Computed values

| Formula | Symmetry | Method | Result |
|---|---|---|---|
| Co2Ni3Cu | P4/mmm | r2SCAN | Drude plasma frequency 6.77 eV; v$_F$,rms 5.18 ×10⁵ m/s; figure of merit ρ$_{0λ}$ 6.88 ×10⁻¹⁶ Ω m²; ħω_p,min 6.58 eV; maximum plasma frequency 6.86 eV; resistivity × MFP along the best axis 6.20 ×10⁻¹⁶ Ω m² |
| Cl₆IOs | C2/m | HSE06 | computed energy gap 1.0 eV |